DFT (r2SCAN) predicts that Sn$_{2}$CuAgNi$_{4}$ (Pm) (shear strain of +1.5% between the [001] and [010] directions) has a density of states within about 0.2 eV of the Fermi energy of 0.570 states/eV per atom.
r2SCAN+D3(BJ) predicts that Hf3S2Se3Te (P3m1) (+2.4% biaxial strain in the (0001) plane) has a perpendicular strain ε$_{⊥}$ along the (0001) normal of -1.158 %.